With DFT-PBEsol, we obtain for Fe2Pt2Ni (space group I4mm) (remark: doubtful) a density of states within about 0.2 eV of the Fermi level of 0.946 states/eV per atom.

Calculations on Ag1 Cu1 Si4 Zr2 (space group P-4m2, #115) (-0.5% [110] uniaxial strain) with DFT (LDA) yield a density of states within about 0.2 eV of the Fermi level of 0.388 states/eV per atom, an energy relative to the unstrained cell of 0.276 meV/atom and a uniaxial stress, positive in tension of -1.294 GPa.

Calculations on Al1 C2 In1 Zr4 (space group P-6m2, #187) (lattice parameters set to Zr4CdAlC2 values) with DFT-PBE yield a density of states within about 0.2 eV of the Fermi level of 0.315 states/eV per atom.

Calculations on Co1 Ru2 (space group P-3m1, #164) with PW91 yield a density of states within about 0.2 eV of the Fermi level of 1.474 states/eV per atom, a mean Fermi velocity of 3.749 10⁵ m/s, a spin polarisation near the Fermi level of -3.91 % and a largest spin moment on one atom of 1.242 μB.

Calculations on Co2 Ir1 Si6 (space group I4/mmm, #139) with DFT-PBE yield a density of states within about 0.2 eV of the Fermi level of 0.358 states/eV per atom.

Calculations on HfTi3Si4 (space group Pmmm) (+4.5% biaxial strain in the (001) plane, other dimensions held) with DFT-r2SCAN yield a density of states within about 0.2 eV of the Fermi level of 0.557 states/eV per atom, an energy relative to the unstrained cell of 47.63 meV/atom and a mean in-plane stress, positive in tension of 10.18 GPa.

Calculations on Au1 Ga1 Os2 Zn4 (space group R-3m, #166) with RPBE yield a density of states within about 0.2 eV of the Fermi level of 0.378 states/eV per atom.

With DFT-PBE, we obtain for Ag1 As2 Cu1 Mn2 (space group P-4m2, #115) a density of states within about 0.2 eV of the Fermi level of 0.559 states/eV per atom, a spin polarisation near the Fermi level of -21.25 % and a largest spin moment on one atom of 3.145 μB.

Calculations on C1 Nb1 Si1 V1 (space group R3m, #160) (lattice parameters set to TiNbCSi values) with AM05 yield a density of states within about 0.2 eV of the Fermi level of 0.910 states/eV per atom and a mean Fermi velocity of 3.448 10⁵ m/s.

Calculations on Ir6 Pt1 (space group R-3m, #166) (+1% [0001] uniaxial strain) with DFT-PBE yield a density of states within about 0.2 eV of the Fermi level of 1.105 states/eV per atom, an energy relative to the unstrained cell of 2.278 meV/atom and a uniaxial stress, positive in tension of 4.951 GPa.

Calculations on 3R-niobium diselenide with r2SCAN+rVV10 yield a density of states within about 0.2 eV of the Fermi level of 0.882 states/eV per atom and a mean Fermi velocity of 2.409 10⁵ m/s.

With DFT-PBEsol, we obtain for iron palladium (space group R-3m, #166) (-2% (0001) biaxial strain) a density of states within about 0.2 eV of the Fermi level of 0.755 states/eV per atom, a mean Fermi velocity of 4.241 10⁵ m/s, a spin polarisation near the Fermi level of -60.31 %, a largest spin moment on one atom of 2.794 μB, an energy relative to the unstrained cell of 12.98 meV/atom and a mean in-plane stress, positive in tension of -8.156 GPa. As measured, unstrained FePd (CuAu (L1_0) type, ordered, P4/mmm) has an ordered moment of 2.9 μB (for Fe, extrapolated to 0 K, neutron diffraction and magnetization).

Calculations on TaGe2Sb (space group R3m) (+3% biaxial strain in the (0001) plane, other dimensions held) with DFT-PBE yield a density of states within about 0.2 eV of the Fermi level of 0.607 states/eV per atom, a mean Fermi velocity of 3.272 10⁵ m/s, an energy relative to the unstrained cell of 14.47 meV/atom and a mean in-plane stress, positive in tension of 3.297 GPa.

With DFT-r2SCAN, we obtain for In2 N1 P1 (space group R-3m, #166) a density of states within about 0.2 eV of the Fermi level of 0.245 states/eV per atom and a mean Fermi velocity of 7.091 10⁵ m/s.

With DFT (LDA), we obtain for O6 Pb1 Ru2 Sr1 (space group Amm2, #38) (lattice parameters set to BaSrRu2O6 values) a density of states within about 0.2 eV of the Fermi level of 0.637 states/eV per atom.

Calculations on L12 Ni3Ge (space group Pm-3m, #221) with revPBE (remark: doubtful) yield a density of states within about 0.2 eV of the Fermi level of 0.494 states/eV per atom.

With r2SCAN+rVV10, we obtain for Ge1 Hg1 N1 P1 (space group P-6m2, #187) (lattice parameters set to HgSiNP values) a density of states within about 0.2 eV of the Fermi level of 0.898 states/eV per atom.

With DFT-PBEsol, we obtain for Pb2SnHgTe4 (space group P4/mmm) (+4.5% biaxial strain in the (110) plane) a density of states within about 0.2 eV of the Fermi level of 0.341 states/eV per atom, an energy relative to the unstrained cell of 36.92 meV/atom and a mean in-plane stress, positive in tension of 3.494 GPa.

Calculations on C2 Fe3 Ni3 (space group C2, #5) with DFT-r2SCAN yield a density of states within about 0.2 eV of the Fermi level of 0.591 states/eV per atom, a spin polarisation near the Fermi level of -31.70 % and a largest spin moment on one atom of 2.519 μB.

With DFT-PBE, we obtain for C2 Ta1 Ti1 (space group P4/mmm, #123) (lattice parameters set to VTaC2 values) a density of states within about 0.2 eV of the Fermi level of 0.286 states/eV per atom and a mean Fermi velocity of 6.965 10⁵ m/s.

Calculations on Al1 Fe2 Mo1 (space group Fm-3m, #225) with DFT-PBE yield a density of states within about 0.2 eV of the Fermi level of 0.858 states/eV per atom, a mean Fermi velocity of 1.940 10⁵ m/s, a spin polarisation near the Fermi level of 81.81 % and a largest spin moment on one atom of 0.441 μB.

With optB88-vdW, we obtain for Ge1 Hf2 Si1 (space group C2/m, #12) a density of states within about 0.2 eV of the Fermi level of 0.406 states/eV per atom and a mean Fermi velocity of 5.065 10⁵ m/s.

Calculations on Cs (space group P63/mmc) with DFT-PBE yield a density of states within about 0.2 eV of the Fermi level of 1.269 states/eV per atom and a mean Fermi velocity of 5.260 10⁵ m/s.

With DFT-PBE, we obtain for Co1 Ge4 Ni1 Ru2 (space group R-3m, #166) a density of states within about 0.2 eV of the Fermi level of 0.781 states/eV per atom.